A neutral V(Al) center (site 3 of 5) in Al5P4As (space group R3m, #160) (70-atom cell) was studied in r2SCAN+rVV10, where its cell spin magnetic moment equals 3 μ_B and its highest spin magnetic moment among all atomic sites equals 0.293 μ_B. A neutral V(Ge) center (4-fold site) in Ge3Si3N8 (space group Imm2, #44) (28-atom cell) was studied in PBEsol (remark: doubtful), where its cell spin magnetic moment equals 0.125 μ_B and its highest spin magnetic moment among all atomic sites equals 0.019 μ_B. Zr substituting for Y in YNbO4 (space group P2/c) (1 in 4) was studied in PBE, where its cell spin magnetic moment equals 0.999 μ_B and its highest spin magnetic moment among all atomic sites equals 0.592 μ_B. A neutral V(Mo) center (next to 3 S and 3 Te) in Mo2S2SeTe (space group P3m1, #156) (24-atom cell) was studied in HSE06, where its cell spin magnetic moment equals 0.000 μ_B and its highest spin magnetic moment among all atomic sites equals 0.000 μ_B. Sb substituting for Te in Cd2SeTe (space group P3m1) (1 in 9) was studied in HSE06, where its cell spin magnetic moment equals 1.001 μ_B and its highest spin magnetic moment among all atomic sites equals 0.208 μ_B. A Ge(B) center (site 1 of 2) in boron nitride (BN) (space group P-6m2, #187) (1 in 18) was studied in rev-vdW-DF2, where its cell spin magnetic moment equals 1 μ_B and its highest spin magnetic moment among all atomic sites equals 0.323 μ_B. Within vdW-DF-cx, a neutral Cd-on-Sn antisite in CdZn3Sn2O8 (space group Imm2) (28-atom cell) (remark: doubtful: a missing or small moment may come from starting with too little spin, or none) is found to have a cell spin magnetic moment of 0.000 μ_B and a highest spin magnetic moment among all atomic sites of 0.000 μ_B. A neutral V(Ni) center in Cu3Au-type NiPt3 (32-atom cell) was studied in HSE06 (remark: doubtful: the k-mesh, or the interpolation on it, may be too coarse), where its cell spin magnetic moment equals 15.36 μ_B and its highest spin magnetic moment among all atomic sites equals 1.580 μ_B. S substituting for I (4-fold site) in CsPbI3 (space group I4/mcm) (16.7% S) was studied in RPBE (remark: doubtful), where its cell spin magnetic moment equals 0.180 μ_B and its highest spin magnetic moment among all atomic sites equals 0.039 μ_B. Within PBEsol, a Ga(Si) center in 2H-silicon carbide (space group P63mc, #186) (5.56% Ga) (remark: doubtful) is found to have a cell spin magnetic moment of 0.152 μ_B and a highest spin magnetic moment among all atomic sites of 0.008 μ_B. Within PBE, a neutral V(K) center (site 1 of 3) in K6Si2O7 (space group P21/c, #14) (30-atom cell) (remark: doubtful) is found to have a cell spin magnetic moment of 1 μ_B. Within PBE, a neutral V(K) center in bütschliite K2CaC2O6 (33-atom cell) (remark: doubtful: the moment doesn't fit the electron count, so bands are partly filled on this k-mesh) is found to have a cell spin magnetic moment of 0.778 μ_B and a highest spin magnetic moment among all atomic sites of 0.043 μ_B. Within PBE, a N(O) center (next to 5 Mg and 1 Zn) in Mg5ZnO6 (space group C2/m, #12) (1 in 12) is found to have a cell spin magnetic moment of 0.999 μ_B and a highest spin magnetic moment among all atomic sites of 0.412 μ_B. Within PBEsol, a neutral V(Mg) center in zinc-blende magnesium selenide (space group F-43m, #216) (32-atom cell) is found to have a cell spin magnetic moment of 2 μ_B and a highest spin magnetic moment among all atomic sites of 0.231 μ_B. A P(S) center (site 3 of 8) in CdZn7S8 (space group P3m1, #156) (12.5% P) was studied in PW91+U (remark: doubtful), where its cell spin magnetic moment equals 0.094 μ_B and its highest spin magnetic moment among all atomic sites equals 0.036 μ_B. N substituting for C in a sheet of C (1 in 32) was studied in PBE+D3 (remark: doubtful: the moment doesn't fit the electron count, so bands are partly filled on this k-mesh), where its cell spin magnetic moment equals 0.556 μ_B and its highest spin magnetic moment among all atomic sites equals 0.062 μ_B.